First-principles data

When Cl substituting for Se in AgCuCdSnSe4 [I-4] (1 in 20) is calculated with GGA-PBEsol, the calculated occupied-unoccupied gap is 0.000 eV and the calculated width of the largest electronic gap close to EF is 0.249 eV. We ran DFT-LDA on the Ca_{i}⁰ defect in Ba4Ca5 [I4/mmm] (Ca-rich environment, 27 atoms per supercell) (remark: doubtful: it includes the strain energy of another functional's geometry) and found that its formation energy is 0.4 eV. We ran vdW-DF-C09 on PdS2SeSi [C2/m] and found that its calculated width of the largest electronic gap close to EF is 0.986 eV and its calculated occupied-unoccupied gap is 0.986 eV. We ran r2SCAN+rVV10 on the Fe_{In} defect (site 4 of 4) in As3BIn2 [P3m1] (1-in-16 replacement) and found that its ΔE_sub is 1.0 eV. We ran r2SCAN+SOC on the Cu_{Nb}⁰ defect (next to 1 Cu and 13 Nb) in CuNb3 [P4/nmm] (Cu-rich environment, 32 atoms per supercell) (remark: doubtful: it includes the strain energy of another functional's geometry) and found that its formation energy is 0.7 eV. When the (110) surface of Pd8Al2Sb [C2/m] (11.6 Å film) is calculated with SG4, the work function is 4.4 eV. We ran HSE06 hybrid DFT on the hexagonal tripotassium bismuthide(0001) surface [P63/mmc] (21.7 Å thin film) and found that its electron affinity χ is 2.0 eV. We ran PBEsol+D3(BJ) on the distrontium silicide(110) surface [Pnma] (6.4 Å thin film) (remark: doubtful: it includes the strain energy of another functional's geometry) and found that its surface energy is 1.0 J m⁻².